DFT results

Q: What does RPBE-D3//r2SCAN+rVV10 give for acetic acid adsorbed on fluorinated rutile TiO2(110), with 5.2 terminal F and 5.2 bridging F per nm² (adsorbed without dissociation, 0.87/nm²) (remark: not checked against measurements; depends on the slab's thickness; the surface is metastable, as it has a lower form)?
A: The E_ads (negative for stable adsorption) is -0.10 eV.

Q: What does HSE06 give for an iron-for-silicon substitution in zinc-blende Ge0.5Si0.5 (using elemental reference phases for the atomic chemical potentials) (remark: a hybrid suits this metal reservoir poorly; not checked against measurements)?
A: The midgap formation energy is 2.04 eV, the thermodynamically stable charge state at E_F = E_VBM + E_g/2 is -1 e, the formation energy in the 0 charge state with the Fermi level at the valence band maximum is 2.10 eV, the formation energy in the -1 charge state with the Fermi level at the valence band maximum is 2.59 eV and the formation energy in the -2 charge state with the Fermi level at the valence band maximum is 3.39 eV.

Q: What does HSE06-D3(BJ)//r2SCAN+rVV10 give for the reaction Mo(CO)5* + H2 → Mo(CO)4(H2)* + CO on amorphous Ta2O5 with 4.7 OH per nm², carrying the product of Mo(CO)6 → Mo(CO)5* + CO (1.27 nm² cell) (remark: not checked against measurements; one patch of a glass that a learned potential made; the reference surface relaxed to a lower form; the slab has a lower form)?
A: The ΔE, separated reactants → adsorbed products is 0.56 eV, the reaction energy from the separated reactants to the separated products is 0.81 eV and the desorption energy of the gaseous by-product is 0.25 eV.

Q: What does ωB97M-V//ωB97X-D3(BJ) give for gaseous RhH(PF3)4 (name: hydridotetrakis(trifluorophosphine)rhodium)?
A: The Rh 4d component of the MO emptied upon vertical ionization is 46 %, the P 3p component of the MO emptied upon vertical ionization is 21 %, the P 3s component of the MO emptied upon vertical ionization is 15 %, the F 2p component of the MO emptied upon vertical ionization is 12 %, the share of the vertical-ionization hole orbital not accounted for by the isolated atoms' occupied shells is 6 % and the root-mean-square radius of the orbital emptied on vertical ionisation is 1.8 Å.

Q: What does r2SCAN+rVV10 give for a gain peak (mostly the antisymmetric C-H stretch of CH3 bonded to C) in the infrared difference spectrum (after less before, reacting groups only, field normal to the surface, 20 cm-1 line width) of the step N-H* + Hf(NEtMe)4 → N-Hf(NEtMe)3* + HNEtMe on β-Si3N4(0001) functionalized with NH2 at 6.0/nm² and NH at 6.0/nm² (1.5 nm² surface cell) (remark: such values missed their lab check in r2SCAN+rVV10; the product may have lower forms)?
A: The wave number (harmonic) is 3095 cm-1.

Q: What does rev-vdW-DF2 give for the splitting of surface-bound SiCl2SiCl3 into surface-bound SiCl3 and SiCl2 on the Si-terminated (210) face of TiSi (b shortest, a longest) (remark: not checked against measurements)?
A: The reaction energy with each species adsorbed separately is -0.59 eV.

Q: What does r2SCAN give for polar o-Hf0.5Zr0.5O2 with 12.5% of the cations replaced by Lu and 3.12% of the O sites left vacant as compensation (zero stress, single Hf14Zr14Lu4O62 SQS, homogeneous polarization switching via the tetragonal phase) (remark: the same calculation in r2SCAN+rVV10 missed its lab check; real films switch at far lower fields)?
A: The intrinsic coercive field from max. dE/dP along the path, forward switching is 6.7 MV/cm and the ideal coercive field from the steepest point of the switching energy profile, backward is 3.3 MV/cm.

Q: What does r2SCAN give for the polar o-phase of HfO2 (space group Pca2_1) doped with V at 12.5% of cation sites and charge-balanced by vacancies on 3.12% of cation sites (fully relaxed, one Hf27V4O64 SQS, uniform shift-across (SA) switching path through Pbcm, O passing through the cation planes) (remark: the same calculation in r2SCAN+rVV10 missed its lab check; real films switch at far lower fields)?
A: The intrinsic coercive field from max. dE/dP along the path, forward switching is 20.8 MV/cm and the ideal coercive field from the steepest point of the switching energy profile, backward is 25.8 MV/cm.

Q: What does r2SCAN with semicore states give for a Zn atom (bonded to 4 O at 1.97 to 2.06 Å) in In-Zn-O in the amorphous phase (In:Zn at. ratio 1:1) (no defects, quench #1) (remark: such values missed their lab check; a learned potential made the glass)?
A: The ⁶⁷Zn quadrupole coupling constant (C_Q) is 20.3 MHz.

Q: What does r2SCAN give for the asymmetric Σ3 [1-10] tilt grain boundary with (771)/(113) boundary planes in fcc Au?
A: The shortest gold-gold distance is 2.80 Å.

Q: What does scalar-relativistic r2SCAN give for a single gas-phase pair of neutral P and Ta atoms (lowest electronic state found, unrestricted calculation)?
A: The ⟨S**2⟩ at r = 0.6 Å is 0.00, the ⟨S**2⟩ at r = 0.7 Å is 0.00, the ⟨S**2⟩ at r = 0.8 Å is 0.00, the ⟨S**2⟩ at r = 0.9 Å is 0.00, the ⟨S**2⟩ at r = 1 Å is 2.01 and the ⟨S**2⟩ at r = 1.1 Å is 2.18.

Q: What does RPBE//rev-vdW-DF2 give for the reaction Rh(hfac)(CO)2* + O* → Rh(CF3C(O)CC(CF3)O)(CO)2* + OH* on Rh(111) (hfac: hexafluoroacetylacetonate) (remark: this method puts whole depositions too far uphill)?
A: The reaction energy with each species adsorbed separately is 0.55 eV.

Task: estimate the PBE0-D3(BJ)//ωB97X-D3(BJ) result for an intermediate minimum on the potential energy surface for the gas-phase ligand exchange GaF3 + BH3 → GaHF2 + BH2F (on the singlet surface, new bonds made with the old ones still present) (remark: not checked against measurements).
Answer: H(298 K) − ΣH(free reactants, 298 K) -112.2 kJ mol⁻¹

Task: estimate the r2SCAN+rVV10 result for a normal Zn-O bond near the amorphous SiO2/amorphous InGaZnO4 interface (model 2) (0.1 Å into the amorphous SiO2 from interface 1, total charge 0, reaction: Zn-O + H2O → Zn-OH + H-O) (remark: one path at one site in one model; not checked against measurements).
Answer: E_TS − E_FS 0.67 eV

Task: estimate the r2SCAN ΔSCF on r2SCAN+rVV10 geometries result for an F atom (bonded to W; one of 4 alike) of intact adsorbed WF6 on (2×2)-O/Ru(0001) (0.25 ML, hcp hollow) (surface coverage 0.99 nm⁻²) (remark: its lab check passed, but had no case like this; partly dissociated, with a bond stretched by over 18%; a bond of the surface opens).
Answer: BE(F 1s) relative to the Fermi edge with single-line experimental calibration 683.57 eV

Q: What does rev-vdW-DF2 give for orthorhombic black P?
A: The closest P–P separation is 2.240 Å.